First-principles data

Crystal	Space group	System	Method	Result
ZrSnS2Se2	-	sheet, +2% in-plane biaxial strain	PET-MAD-S 1.6 (machine-learned potential)	energy relative to the unstrained cell 8.244 meV/atom; mean in-plane stress, positive in tension 1.555 N/m
rhombohedral ScGaO3	No. 155	biaxially strained by -1.2% in the (0001) plane	SevenNet-l3i5 (machine-learned potential)	energy relative to the unstrained cell 3.573 meV/atom; mean in-plane stress, positive in tension -4.368 GPa